First-principles data

formula, symmetry, case, theory, surface energy [J/m²]
ScNbRuRh, F-43m, "(110) surface, 13.4 Å film", DFT (r2SCAN), 1.78